Simulation summary

r2SCAN+rVV10//rev-vdW-DF2 gives Si2Cl6 adsorbed on the Si-terminated Mo5Si3(110) surface (remark: the same calculation in rev-vdW-DF2 missed its lab check) a ΔE_ads (negative for stable adsorption) of -0.55 eV and a formation energy w.r.t. HCl(g) + SiH4(g) + H2(g) of -5.47 eV.
transition-state theory on r2SCAN+rVV10 gives the reaction C5H7O2* + H2O → Hacac + OH* at a full inhibitor layer of acetylacetone (enol) (bound by Hacac + OH* → C5H7O2* + H2O; 2.8 per nm²) on wurtzite CoO(0001) with 5.7 bridging OH per nm² (a model of cobalt's native oxide) (1.40 nm² cell, gas at 10 Pa) (remark: this method missed its lab check on layers' densities and losses; a higher saddle may lie on the way; a lower path may exist; includes a rearrangement of the surface; the saddle may be that of another motion) a log10(net TOF / s⁻¹) at 150 °C, without competing reactions of -7.4, a log10(net TOF / s⁻¹) at 250 °C, without competing reactions of -5.0, a log10(net TOF / s⁻¹) at 350 °C, without competing reactions of -3.9 and a log10(net TOF / s⁻¹) at 450 °C, without competing reactions of -3.1.
DD-r2SCAN gives Zr on Hf's site next to a vacancy of O in monoclinic HfO2 (P21/c) (on the O site with 3 Hf neighbours at a mean 2.08 Å, net spin 1 μB at charge +1 and 0 μB at charge 0, in a metastable form at charge 0) (remark: such barriers missed their lab check, and real ones can be far lower) a height of the crossing point above the initial-state minimum in the configuration coordinate diagram, electron capture at q = +1 of 0.29 eV and an electron capture barrier from Marcus theory (initial charge state +1) of 0.22 eV.
transition-state theory on HSE06-D3(BJ)//r2SCAN+rVV10 predicts that the reaction O-H* + HfCp2Me2 → O-Hf(C5H5)Me2* + CpH (HfCp2Me2 = bis(cyclopentadienyl)dimethylhafnium) on β-Si3N4(0001) surface with OH and NH densities of 6.0 and 6.0 nm⁻², respectively (10 Pa gas pressure, 1.50 nm² cell) (remark: r2SCAN+rVV10 missed its lab check on sticking probabilities; the slab has a lower form; with estimated vibrations) has a log10(net TOF / s⁻¹) at 150 °C, without competing reactions of -14.3, a log10(net TOF / s⁻¹) at 250 °C, without competing reactions of -11.9, a log10(net TOF / s⁻¹) at 350 °C, without competing reactions of -10.3 and a log10(net TOF / s⁻¹) at 450 °C, without competing reactions of -9.1.